DFT results

We ran DFT-PBE on LiZnB2 (space group #187) (remark: without LO-TO splitting) and found that its maximum zone-center phonon frequency (no LO-TO splitting) is 1291 cm⁻¹.
When lithium ditungstate (space group #2) is calculated with GLLB-SC (remark: doubtful), the harmonic average of the effective mass of holes over crystal directions is 5.831 m0.
We ran PET-OMat-S (machine-learned potential) on InAl7 (space group P4/mmm) (remark: without LO-TO splitting) and found that its maximum zone-center phonon frequency (no LO-TO splitting) is 288 cm⁻¹.
When zinc-blende cadmium telluride (space group #216) (+1.2% uniaxial strain along [001]) is calculated with AM05, the computed VBM–CBM gap is 0.7 eV. Experimentally, unstrained CdTe (sphalerite, F-43m) has a band gap of 1.5 eV (at Γ).
We ran MACE-MPA-0 (machine-learned potential) on MgAl2 (space group #227) (+0.75% biaxial strain in the (001) plane) and found that its wavenumber of the lowest-lying optical phonon at the Brillouin zone centre (negative if imaginary) is 108.6 cm⁻¹.
We ran optB88-vdW on NbMoSSe3 (space group #156) and found that its electronic density of states near the Fermi level (within about 0.4 eV) is 0.440 states/eV per atom.
When LiMo3O4 (space group #65) (at 20 GPa) is calculated with DFT-PBE, the electronic density of states near the Fermi level (within about 0.2 eV) is 0.465 states/eV per atom.
We ran WC on HfNbO4 (space group #115) and found that its electronic density of states near the Fermi level (within about 0.2 eV) is 0.642 states/eV per atom.
When Hf2CN (space group #166) (+0.5% biaxial strain in the (0001) plane) is calculated with DFT-PBEsol, the mean atomic volume is 12 Å3/atom.
When Pb3ZrRu2O9 (space group #65) is calculated with DFT-r2SCAN, the density is 8.992 g cm⁻³, the average nearest-neighbor distance is 2.127 Å, the lattice constant a is 5.682 Å, the unit-cell edge length b is 17.02 Å, the lattice parameter c is 4.044 Å and the mean distance d_avg of the 6 nearest atoms from the Ru site is 1.988 Å.
We ran optB88-vdW on copper indium telluride (space group #160) (+1.6% biaxial strain in the (0001) plane) and found that its electronic density of states near the Fermi level (within about 0.2 eV) is 0.158 states/eV per atom, its ⟨v_F⟩ is 3.591 10⁵ m/s, its strain energy per atom is 4.014 meV atom⁻¹ and its average in-plane normal stress (+ tensile, − compressive) is 1.304 GPa.
When rock-salt ZnO (space group Fm-3m) (-1% biaxial strain in the (110) plane) is calculated with DFT-PBE, the wavenumber of the lowest-lying optical phonon at the Brillouin zone centre (negative if imaginary) is 205.7 cm⁻¹ and the average high-frequency dielectric constant is 5.476. In experiments on unstrained ZnO (wurtzite, P63mc), the electronic permittivity is 3.7 (298 K).
When gallium nitride (space group #187) is calculated with DFT (LDA) (remark: doubtful: it relaxed to a cell whose proportions differ from the given one's by over 8%), the CBM effective mass is 0.14 m0. In experiments on GaN (phase not stated), the electron mass is 0.2 m_e (weighted average over directions).
We ran DFT-PBEsol on LiMnRhO4 (space group #74) (+2% uniaxial strain along [100]) and found that its net spin moment is 0.4 μB/atom.
When TiSi2O6 (space group C2) (-0.8% biaxial strain in the (001) plane) is calculated with rigid-ion Morse (force field), the mean atomic volume is 14 Å3/atom.
When hcp thulium (-1.5% biaxial strain in the (0001) plane) is calculated with DFT (LDA), the lattice constant a is 3.358 Å, the lattice parameter c is 5.620 Å, the density is 10.22 g cm⁻³, the average nearest-neighbor distance is 3.358 Å, the shortest center-to-vertex distance in the Tm coordination polyhedron is 3.358 Å and the maximum distance from Tm to its first-shell neighbors is 3.414 Å. In experiments on unstrained Tm (P63/mmc), the density is 9.318 g/cm³ (298 K). In experiments on unstrained Tm (hcp, P63/mmc), a = 3.538, c = 5.555 Å.
When GeSi2C3 (space group #156) is calculated with MACE-MPA-0 (machine-learned potential), the mean atomic volume is 11 Å3/atom.
We ran DFT-PBE on a two-dimensional crystal of ordered SnS0.25Te1.75 and found that its vacuum work function is 5.0 eV.
We ran rigid-ion Morse (force field) on ordered Zn2Ge0.5Si0.5O4 (space group #156) and found that its wavenumber of the lowest-lying optical phonon at the Brillouin zone centre (negative if imaginary) is 48.56 cm⁻¹.
We ran PET-OMat-S (machine-learned potential) on hexagonal WSi2 (space group P6222) and found that its bulk elastic modulus is 214 GPa. As measured, WSi2 (I4/mmm) has a bulk modulus of 222 GPa.
When D022 NbGa3 is calculated with AM05, the electronic density of states near the Fermi level (within about 0.2 eV) is 0.168 states/eV per atom.
When Hf2NTe (space group #25) is calculated with DFT (LDA), the mean atomic volume is 17 Å3/atom.
We ran SCAN on baddeleyite-type titanium dioxide (space group #14) (remark: doubtful: it includes the strain energy of another functional's geometry) and found that its formation energy from the elements is -3.4 eV atom⁻¹. In experiments on TiO2 (phase not stated), the formation enthalpy is -3.151 eV/atom (298 K).
We ran DFT-PBE on Ni4SiGe3 (space group Pm) (+2% biaxial strain in the (001) plane) and found that its lattice constant a is 5.457 Å, its unit-cell edge length b is 3.513 Å, its lattice parameter c is 5.672 Å, its density is 7.342 g cm⁻³, its average nearest-neighbor distance is 2.350 Å and its shortest center-to-vertex distance in the Ge coordination polyhedron is 2.357 Å.